Calculated properties

Compound; Space group; Functional; Result
ZnMn2O4; I41/amd; r2SCAN; "thermal-conductivity-weighted median phonon mean free path at room temperature from r2SCAN BTE calculations 123.1 nm; four-phonon contribution to the total scattering rate of heat-carrying phonons at room temperature (BTE, r2SCAN) 6.0 %"
Fe₁₂SiB₅; I422; r2SCAN; incompressibility 229 GPa